{"formula": "La4WAs2Te", "sg": "#10", "xc": "PET-MAD-S 1.6 (machine-learned potential)", "ΔHf [eV/atom]": -0.86}
{"formula": "Au2CdSiTe4", "sg": "I-42m", "xc": "PET-MAD-S 1.6 (machine-learned potential)", "volume per atom [Å3/atom]": 30.8}
{"formula": "Ca2ScBiO6", "sg": "#225", "xc": "SevenNet-0 (machine-learned potential)", "remark": "without LO-TO splitting", "highest Γ-point phonon frequency [cm⁻¹]": 803}
{"formula": "Ti2WMoCo8", "sg": "#156", "case": "6 GPa", "xc": "GGA-PBEsol", "length of lattice vector a [Å]": 4.603, "cell parameter along the c axis [Å]": 7.487, "density ρ [g cm⁻³]": 10.24, "mean nearest-neighbor separation [Å]": 2.406, "min. W–1NN distance [Å]": 2.675, "maximum distance from W to its first-shell neighbors [Å]": 2.810}
{"formula": "Al2PAs", "sg": "#160", "case": "ε_biax = -2.4% in the (10-10) plane, all other strains zero", "xc": "evGW0@r2SCAN", "theoretical smallest direct gap [eV]": 2.998}
{"formula": "CuInSi2O6", "sg": "#146", "xc": "MACE-MPA-0 (machine-learned potential)", "lowest zone-center optical phonon frequency (negative if imaginary) [cm⁻¹]": 99.67}
{"formula": "KLaHf2O6", "sg": "#38", "xc": "GGA-PBEsol", "mh* (harmonic average over directions) [m_0]": 1.333}
{"formula": "B2Cl3I3", "sg": "#174", "case": "0.5 GPa", "xc": "PET-OMAD-S+D3(BJ) (machine-learned potential)", "volume per atom [Å3/atom]": 29.2}
{"formula": "HgCoS2", "sg": "#194", "xc": "MACE-MPA-0 (machine-learned potential)", "remark": "doubtful: it relaxed to a cell whose proportions differ from the given one's by over 8%", "ΔHf [eV/atom]": -0.24}
{"formula": "TaRu2Ni3Al4", "sg": "#99", "xc": "r2SCAN+rVV10", "theoretical VBM–CBM gap [eV]": 0.00}
{"formula": "Cd3SSe2", "sg": "#156", "xc": "AM05", "remark": "doubtful: it includes the strain energy of another functional's geometry", "ΔHf [eV/atom]": -0.59}
{"formula": "Ag3Au3O4", "sg": "#166", "xc": "DFT-LDA", "electronic DOS in a window of about ±0.2 eV centered on the Fermi energy [states/eV per atom]": 0.734}